{"formula": "Ge1 Sc2 Te4", "sg": "I-4m2, #119", "xc": "r²SCAN", "volume [Å³ per atom]": 29.2}
{"formula": "InGa6As7", "sg": "Imm2", "case": "Ge substituting for Ga (site 2 of 3), 1 in 12", "xc": "GGA-PBEsol", "remark": "doubtful", "substitution energy [eV]": 1.15}
{"formula": "C6 Mo1 Si2 Ta2 W1", "sg": "Cm, #8", "xc": "PET-OMAD-S (machine-learned potential)", "bulk modulus [GPa]": 219}
{"formula": "Al1 Au2 Mg3 Y3", "sg": "P31m, #157", "xc": "r²SCAN", "density of states within about 0.4 eV of the Fermi level [states/eV per atom]": 0.566}
{"formula": "C2 Cs1 K1", "sg": "Pnma, #62", "xc": "r²SCAN", "volume [Å³ per atom]": 27.2}
{"formula": "As1 Mg1 Sb1 Si1", "sg": "I212121, #24", "xc": "r²SCAN", "volume [Å³ per atom]": 26.6}
{"formula": "Ba1 Ir1 O5", "sg": "P-1, #2", "xc": "MACE-MPA-0 (machine-learned potential)", "energy of formation [eV per atom]": -1.34}
{"formula": "Al4 Cd1 P4 Se1", "sg": "R3m, #160", "case": "point defect V_Al^{0} (site 4 of 4), simulation box of 40 atoms", "xc": "HISS", "remark": "doubtful", "calculated widest gap near the Fermi level [eV]": 0.698, "net spin moment of the cell [μB]": 0.500, "largest spin moment on one atom [μB]": 0.076}
{"formula": "BaCa3Mg4P4H4", "sg": "I4mm", "xc": "HSE06", "calculated band gap [eV]": 1.82}
{"formula": "Ti5Mo", "sg": "Cmmm", "xc": "LDA", "calculated band gap [eV]": 0.00}
{"formula": "Au2Zn2Al", "sg": "Cmc21", "xc": "PET-OMat-S (machine-learned potential)", "remark": "without LO-TO splitting", "top optical phonon [cm⁻¹]": 276}
{"formula": "Ag1 C2 K1 (110)", "sg": "P4/mmm, #123", "case": "6.0 Å thick layer", "xc": "r²SCAN", "ionization potential [eV]": 5.31}
{"formula": "Co1 Cu5 Y6 (001)", "sg": "Immm, #71", "case": "14.4 Å thick layer", "xc": "r2SCAN+rVV10", "density of states within about 0.2 eV of the Fermi level [states/eV per atom]": 0.709}
{"formula": "Fe1 Ga1 Hf4", "sg": "P4/mcc, #124", "case": "point defect Sn_Ga, 1 of 4 replaced", "xc": "GGA-PBEsol", "substitution energy [eV]": 0.14}
{"formula": "Ni4 Sc2 Si4 Zr1", "sg": "Immm, #71", "case": "point defect Ge_Si (9-fold site), 12.5% Ge doping", "xc": "mBEEF", "density of states within about 0.4 eV of the Fermi level [states/eV per atom]": 0.482}
{"formula": "Hf1 S4 Sn1", "sg": "P21/m, #11", "xc": "SCAN", "hole mass (harmonic mean over directions) [m_e]": 0.972}
{"formula": "Ga2 In2 S3 Se1", "case": "atomically thin sheet", "xc": "PBEsol+D3", "remark": "doubtful", "ionization potential [eV]": 6.15}
{"formula": "Al2 Ga2 Mn3 (100)", "sg": "C2/m, #12", "case": "4.0 Å thick layer", "xc": "HSE06", "density of states within about 0.2 eV of the Fermi level [states/eV per atom]": 0.547, "spin polarisation near the Fermi level [%]": -12.29, "largest spin moment on one atom [μB]": 4.228}
{"formula": "Cd1 Te4 Zn3 (010)", "sg": "Cm, #8", "case": "4.4 Å thick layer", "xc": "GGA-PBEsol", "surface energy [J/m²]": 0.25}
{"formula": "Al2 Ca1 Rh2", "sg": "P4/mbm, #127", "xc": "GGA-PBEsol", "bulk modulus [GPa]": 134}
{"formula": "Sn5 Sr1 Te6 (010)", "sg": "C2/m, #12", "case": "6.7 Å thick layer", "xc": "GGA-PBEsol", "remark": "doubtful", "work function [eV]": 4.60}
{"formula": "SrAuP", "sg": "P-6m2", "case": "(11-20) surface, 8.6 Å film", "xc": "LDA", "electron affinity [eV]": 2.95}
{"formula": "Br6 Fr2 Nb1 (110)", "sg": "Fm-3m, #225", "case": "7.6 Å thick layer", "xc": "HISS", "calculated band gap [eV]": 0.00}
{"formula": "Ga3 In5 S3 Se5", "sg": "P3m1, #156", "case": "point defect P_S (site 1 of 3), 1 of 9 replaced", "xc": "r2SCAN+D3(BJ)", "remark": "doubtful: the cells may be in different spin or electronic states, so their differences needn't come from the stated change", "calculated widest gap near the Fermi level [eV]": 0.675}
{"formula": "ScPtGa", "sg": "P-6m2", "xc": "HSE06", "density of states within about 0.4 eV of the Fermi level [states/eV per atom]": 0.434}
{"formula": "Y5RhAu4", "sg": "P4/mmm", "case": "(101) surface, 10.3 Å film", "xc": "r2SCAN+SOC", "remark": "doubtful", "density of states within about 0.2 eV of the Fermi level [states/eV per atom]": 0.700}
{"formula": "Ge1 Hf1 Se1 (100)", "sg": "P4/nmm, #129", "case": "11.1 Å thick layer", "xc": "r²SCAN", "electron affinity [eV]": 4.38}
{"formula": "As4 Ga1 In3 (11-20)", "sg": "P3m1, #156", "case": "8.4 Å thick layer", "xc": "r2SCAN+D4", "electron affinity [eV]": 3.85}
{"formula": "Ga2 Mn1 Ta1", "sg": "P4/mmm, #123", "case": "point defect V_Ga^{0}, simulation box of 32 atoms", "xc": "r²SCAN", "mean outward shift of the defect site's first shell of neighbours [Å]": -0.048, "largest shift of a host atom [Å]": 0.085}
{"formula": "NaAg2InCl6", "sg": "R3", "case": "Cd substituting for In, 25% Cd", "xc": "GGA-PBEsol", "remark": "doubtful", "net spin moment of the cell [μB]": 0.185, "largest spin moment on one atom [μB]": 0.023}
{"formula": "Ca2NiCuSn4", "sg": "Amm2", "case": "(010) surface, 10.9 Å film", "xc": "r²SCAN", "density of states within about 0.2 eV of the Fermi level [states/eV per atom]": 0.420}
{"formula": "monoclinic CaGe2O5", "case": "point defect Au_Ge (4-fold site), 1 of 8 replaced", "xc": "HSE06", "calculated widest gap near the Fermi level [eV]": 1.407, "calculated gap between filled and empty levels [eV]": 1.407, "net spin moment of the cell [μB]": 1, "largest spin moment on one atom [μB]": 0.245}